Calculated properties

| Formula | Case | Theory | Remark | H-N distance at the transition state (a bond that the reaction forms) [Å] | Hf-O distance at the transition state (a bond that the reaction forms) [Å] | O-H distance at the transition state (a bond that the reaction breaks) [Å] | Hf-N distance at the transition state (a bond that the reaction breaks) [Å] | Lower bound on the transition state's imaginary frequency [cm-1] |
|---|---|---|---|---|---|---|---|---|
| hydroxylated monoclinic ZrO2(-111), with 2.3 terminal OH, 2.3 bridging OH and 2.3 H2O per nm² | reaction O-H* + Hf(NEtMe)4 → O-Hf(NEtMe)3* + HNEtMe (first ligand exchange), 1.33 nm² cell | r2SCAN+rVV10 | the saddle covers only a later part of the step | 1.04 | 3.21 | 1.67 | 2.32 | 33 |